Computed values

θ-aluminum oxide (C2/m, monoclinic), (100) surface, thickness t = 11.6 Å
functional: DFT (PBE)
electron affinity (EA): 2.62 eV
experiment: Al2O3 (phase not stated): electron affinity 1.35 eV

Ba2PCl (R-3m), (11-20) surface, 6.8 Å film
functional: DFT-LDA
electron affinity (EA): 2.74 eV

Al8Te4Se3S, 2D sheet
functional: DFT-LDA
remark: doubtful
electron affinity (EA): 3.71 eV

lithium antimonide (Li3Sb) (Fm-3m, cubic), (110) surface, thickness t = 18.5 Å
functional: TPSS
electron affinity (EA): 2.93 eV
experiment: Li3Sb (hexagonal, P63/mmc): electron affinity 2.9 eV (n-type)

fergusonite lanthanum niobate, (010) surface, thickness t = 11.4 Å
functional: DFT (PBE)
electron affinity (EA): 3.07 eV

BiSbSeTe2 (R3m, rhombohedral), 2D sheet, thickness 1 layer
functional: HSE06@PBE
remark: doubtful
electron affinity (EA): 4.13 eV

CdI2-type nickel dioxide, 2D sheet, number of layers: 2
functional: rev-vdW-DF2
electron affinity (EA): 7.28 eV

Sc2SeTe2, sheet
functional: DFT (PBEsol)
remark: doubtful
electron affinity (EA): 4.79 eV